## C8H4N2Se2 (P21/c), at 1 GPa
mBEEF results
computed min. direct gap: 3.073 eV